DFT results

rev-vdW-DF2 gives a parallel GaSe bilayer along the AbbA BccB → AbbA CaaC sliding path (at 4 GPa vertical pressure, sites listed from the bottom up, capitals for anions) (remark: not checked against measurements; sensitive to the choice of valence shells) a shear domain wall energy (Frenkel-Kontorova model) of 1.204 eV/nm, a tensile domain wall energy γDW from the Frenkel-Kontorova model of 1.933 eV/nm and a tensile domain wall width (Frenkel-Kontorova model) of 3.66 nm.

optB86b-vdW predicts that MoSSe bilayer undergoing AbA BcB → AbA CaC interlayer sliding, layers Se-Mo-S (lower) and S-Mo-Se (upper) counted from the bottom (at 2 GPa vertical pressure, sites listed from the bottom up, capitals for anions) (remark: not checked against measurements; sensitive to the choice of valence shells) has a shear domain wall energy (Frenkel-Kontorova model) of 1.239 eV/nm, a tensile domain wall energy γDW from the Frenkel-Kontorova model of 1.989 eV/nm and a tensile domain wall width (Frenkel-Kontorova model) of 4.61 nm.